Simulation summary

ωB97X-D3(BJ) gives the reactant complex of the gas-phase addition MoO2(acac)2 + SiH2Cl2 → MoO(SiH2ClO)(acac)2Cl (singlet; acac: acetylacetonate) a S − ΣS(free reactants) at 298 K, 1 bar of -162.0 J/(mol K) and a Hirshfeld charge of the first reactant fragment of 0.08 e.
ωB97X-D3(BJ) gives the reactant complex of the gas-phase protolysis WO2Cl2 + CH3CH(CH3)OH → WO2(CH3CH(CH3)O)Cl + HCl (singlet) a S − ΣS(free reactants) at 298 K, 1 bar of -177.0 J/(mol K) and a Hirshfeld charge of the first reactant fragment of -0.27 e.
ωB97X-D3(BJ) predicts that the reactant complex of the gas-phase protolysis Ru(EtCp)(dmpd) + HCOOH → Ru(HCOO)(dmpd) + EtCpH (singlet; EtCpH: 1-ethylcyclopentadiene, dmpd: 2,4-dimethylpentadienyl) has a S − ΣS(free reactants) at 298 K, 1 bar of -162.7 J/(mol K) and a Hirshfeld charge of the first reactant fragment of 0.07 e.
ωB97X-D3(BJ) predicts that the reactant complex of the gas-phase abstraction Cu(iPr-amd) + NH2 → Cu(CH3CH(CH3)NC(CH2)NCH(CH3)CH3) + NH3 (doublet; iPr-amd: N,N'-diisopropylacetamidinate) has a S − ΣS(free reactants) at 298 K, 1 bar of -144.4 J/(mol K), an additional inter-reactant Cu–N bond distance of 1.79 Å, a Cu-N MBO (additional reactant–reactant bond) of 1.09, a Hirshfeld charge of the first reactant fragment of 0.25 e and a net unpaired spin population on the atoms from the first reactant of 0.69.